Calculated properties

## aluminum nitride (AlN), diffusion of interstitial Ni, wurtzite, net charge 0
RPA+ on HSE06's orbitals results
remark: this method missed its lab check
Em in the (0 0 1) plane: 0.96 eV

## BN, diffusion of interstitial Ge, zinc-blende, net charge 0
RPA+ on r²SCAN's orbitals results
remark: this method missed its lab check
barrier to long-range migration in 3D: 6.15 eV

## BAs (F-43m), diffusion of interstitial Cl, zinc-blende, singly positive
HSE06 results
E_mig for 3D diffusion: 1.72 eV

## nickel silicide (NiSi) (Pnma), Pt–vacancy pair moving on the Ni sublattice, orthorhombic
r2SCAN results
E_mig along [0 1 0]: 2.58 eV
energy of the highest-lying transition state in which the impurity atom moves: 2.49 eV
3D migration energy Em (upper bound): 2.60 eV

## SiC (F-43m), diffusion of interstitial B, 3C, triply positive
HSE06 results
E_mig for 3D diffusion: 3.08 eV

## calcium tin germanide (Ca2SnGe2) (P4/mbm), V_Ca migration, path: the easiest
r²SCAN on a learned potential's paths results
migration energy barrier: 1.21 eV

## magnesium oxide (MgO), diffusion of interstitial N, rock-salt, singly positive, unpaired electrons: 2
HSE06 results
remark: this method missed its lab check
barrier to long-range migration in 3D: 2.66 eV

## zirconium oxide (ZrO2), diffusion of interstitial Sn, monoclinic, net charge +4
RPA+ on r²SCAN's orbitals results
remark: this method missed its lab check
migration energy Em parallel to [1 0 1]: 2.36 eV

## Rh (Fm-3m), vanadium–vacancy pair moving on the Rh sublattice, fcc
r2SCAN results
E_mig for 3D diffusion: 1.59 eV
energy of the highest-lying transition state in which the impurity atom moves: 1.44 eV
diffusional activation energy: 3.50 eV
E_form(vacancy): 1.81 eV
solute–vacancy binding energy Eb (Eb > 0 for attraction): -0.10 eV

## ZrRhP (Pnma), Zr migration by the vacancy mechanism, path: the easiest
r²SCAN on a learned potential's paths results
migration energy barrier: 3.16 eV

## hafnium zirconium oxide (HfZrO4) (Pc), diffusion of interstitial Mn, ordered ferroelectric, triply positive, unpaired electrons: 4
r2SCAN results
E_mig along [1 0 0]: 2.31 eV
two-dimensional migration barrier ΔEm in the (0 1 0) plane (upper limit): 2.55 eV
3D migration energy Em (upper bound): 3.08 eV

## hafnium oxide (HfO2) (P21/c), diffusion of interstitial Co, monoclinic, net charge 0, unpaired electrons: 1
HSE06 results
Em in the (1 0 0) plane: 2.19 eV

## SiGe (F-43m), diffusion of interstitial Cu, ordered zinc-blende, singly positive
r2SCAN results
remark: The lowest form's or the saddle's largest moves, in the smaller cell and then in HSE06, add up to over 0.8 Å, so HSE06's value is less sure
E_mig for 3D diffusion: 0.18 eV

## tungsten sulfide (WS2) (P63/mmc), diffusion of interstitial Zn, bulk 2H, net charge 0
HSE06 results
Em in the (0 0 1) plane: 1.08 eV

## AlAs (F-43m), Hf migration by the interstitial mechanism, zinc-blende, charge +1, unpaired electrons: 3
HSE06 results
remark: If the spin changes on the way, to 1 unpaired electrons, the barrier in r2SCAN could be as low as 1.39 eV
E_mig for 3D diffusion: 2.08 eV

## gallium antimonide (GaSb), diffusion of interstitial Al, zinc-blende, singly positive
HSE06 results
barrier to long-range migration in 3D: 1.79 eV

## cadmium telluride (CdTe) (F-43m), diffusion of interstitial H, zinc-blende, singly positive
HSE06 results
E_mig for 3D diffusion: 0.63 eV

## tantalum boride (TaB2) (I41/amd), diffusion of interstitial B, path: the easiest
r²SCAN on a learned potential's paths results
migration energy barrier: 0.30 eV

## YOF (R-3m), diffusion of interstitial Ta, rhombohedral, doubly positive, unpaired electrons: 1
r2SCAN results
remark: In r2SCAN the search met a form with two or more host atoms on other elements' sites, 2.2 eV under the path's top
Em in the (0 0 1) plane: 4.11 eV
3D migration energy Em (upper bound): 4.68 eV

## GeO2, diffusion of interstitial C, α-quartz, net charge +4
r2SCAN results
remark: r2SCAN's barrier changed by +0.40 eV from the smaller supercell to the larger, so it may not be converged in the cell's size; In r2SCAN a form with the displaced host atom further from the guest, or the host further rearranged, lies up to 0.3 eV below the lowest compact form; this method missed its lab check
barrier to long-range migration in 3D: 1.51 eV

## zinc telluride (ZnTe) (F-43m), diffusion of interstitial C, zinc-blende, doubly negative
r2SCAN results
E_mig for 3D diffusion: 0.91 eV

## gallium nitride (GaN), diffusion of interstitial F, wurtzite, singly negative
RPA+ on HSE06's orbitals results
remark: this method missed its lab check
migration energy Em parallel to [0 0 1]: 2.05 eV

## tungsten selenide (WSe2) (P63/mmc), diffusion of interstitial K, bulk 2H, singly positive
HSE06 results
remark: r2SCAN's barrier changed by -0.31 eV from the smaller supercell to the larger, so it may not be converged in the cell's size
Em in the (0 0 1) plane: 1.44 eV

## aluminum oxide (Al2O3) (R-3c), diffusion of interstitial He, corundum, net charge 0
r2SCAN results
E_mig for 3D diffusion: 2.35 eV